Computed values

crystal	space group	case	theory	remark	result
monoclinic TaNbCN	Pm, No. 6	-	LAK	-	DOS near E_F (about ±0.4 eV) 0.516 states/eV per atom
trigonal WMoCo3Ni3	P3m1, No. 156	superlattice with a 2 + 2 repeat	DFT-LDA	-	DOS near E_F (about ±0.4 eV) 0.974 states/eV per atom
HfZrAlAsTe2	Pmm2	1 + 1 superlattice	DFT (PBE)	-	DOS near E_F (about ±0.4 eV) 0.218 states/eV per atom
Co2Ni2CuPd	P3m1	1 + 1 superlattice	RPBE	-	DOS near E_F (about ±0.4 eV) 1.144 states/eV per atom; spin polarization around the Fermi energy -66.89 %; largest local spin magnetic moment μ_spin 1.871 μ_B
monoclinic ordered CoGe0.5Si0.5	P21/m, No. 11	-	DFT (PBE)	-	DOS near E_F (about ±0.4 eV) 0.598 states/eV per atom; spin polarization around the Fermi energy -13.42 %; largest local spin magnetic moment μ_spin 0.384 μ_B
monoclinic MnCoAs4	P2/m, No. 10	-	DFT (PBEsol)	-	DOS near E_F (about ±0.4 eV) 0.436 states/eV per atom; spin polarization around the Fermi energy -42.09 %; largest local spin magnetic moment μ_spin 0.619 μ_B
monoclinic Fe2CoNiB4	Pm, No. 6	superlattice with a 2 + 2 repeat	DFT-LDA	-	DOS near E_F (about ±0.4 eV) 0.617 states/eV per atom; spin polarization around the Fermi energy -38.36 %; largest local spin magnetic moment μ_spin 0.803 μ_B
Mn3Cu3Sn2	P-6m2	1 + 1 superlattice	DFT (PBE)	-	DOS near E_F (about ±0.4 eV) 0.782 states/eV per atom; spin polarization around the Fermi energy -42.74 %; largest local spin magnetic moment μ_spin 2.645 μ_B
monoclinic Pt2NiPdSi4	Pm, No. 6	superlattice with a 1 + 1 repeat	DFT (PBE)	-	DOS near E_F (about ±0.4 eV) 0.277 states/eV per atom
monoclinic Mo2AsPO	P2/m, No. 10	superlattice with a 1 + 1 repeat	r2SCAN meta-GGA	-	DOS near E_F (about ±0.4 eV) 0.624 states/eV per atom
MnFeNi	I4mm	-	r2SCAN meta-GGA	-	DOS near E_F (about ±0.4 eV) 0.787 states/eV per atom; spin polarization around the Fermi energy -9.92 %; largest local spin magnetic moment μ_spin 3.121 μ_B
orthorhombic W6ReMo	Pmmm, No. 47	superlattice with a 2 + 2 repeat	r2SCAN meta-GGA	doubtful: differences from other cells or methods may come from unequal k-meshes, smearings or other settings	DOS near E_F (about ±0.4 eV) 0.613 states/eV per atom
trigonal CoNiCu2	P3m1, No. 156	-	DFT-LDA	-	DOS near E_F (about ±0.4 eV) 0.937 states/eV per atom; spin polarization around the Fermi energy -55.01 %; largest local spin magnetic moment μ_spin 1.600 μ_B
alpha-Zr	P63/mmc	-	PBEsol+SOC	-	DOS near E_F (about ±0.4 eV) 1.131 states/eV per atom
rhombohedral Hf3Zr3C2N2	R32, No. 155	superlattice with a 1 + 1 repeat	revPBE	-	DOS near E_F (about ±0.4 eV) 0.576 states/eV per atom
cubic FeW	Pm-3m, No. 221	superlattice with a 1 + 1 repeat	RPBE	-	DOS near E_F (about ±0.4 eV) 0.918 states/eV per atom; spin polarization around the Fermi energy 44.62 %; largest local spin magnetic moment μ_spin 1.760 μ_B
orthorhombic Hf3Ta3Ti2	Pmmm, No. 47	superlattice with a 1 + 1 repeat	rSCAN	-	DOS near E_F (about ±0.4 eV) 1.486 states/eV per atom; spin polarization around the Fermi energy 5.05 %; largest local spin magnetic moment μ_spin 1.035 μ_B
MnFeW2Si4	Pmc21	2 + 2 superlattice	DFT (PBEsol)	-	DOS near E_F (about ±0.4 eV) 0.633 states/eV per atom; spin polarization around the Fermi energy -1.48 %; largest local spin magnetic moment μ_spin 1.111 μ_B
TiMoSi2	P-6m2	-	r2SCAN meta-GGA	-	DOS near E_F (about ±0.4 eV) 0.524 states/eV per atom
hexagonal zirconium(IV) carbide (ZrC)	P63/mmc, No. 194	-	PW91	-	DOS near E_F (about ±0.4 eV) 0.179 states/eV per atom
orthorhombic Ta2W2GeSi7	Imm2, No. 44	superlattice with a 1 + 1 repeat	MS2	-	DOS near E_F (about ±0.4 eV) 0.241 states/eV per atom
cubic SrNaHg2	Fm-3m, No. 225	-	r²SCAN+SOC	-	DOS near E_F (about ±0.4 eV) 0.544 states/eV per atom
SrLaGe4	P6/mmm	1 + 1 superlattice	DFT-LDA	-	DOS near E_F (about ±0.4 eV) 0.493 states/eV per atom
TiMoSiGe	P3m1	3 + 3 superlattice	DFT-LDA	-	DOS near E_F (about ±0.4 eV) 0.635 states/eV per atom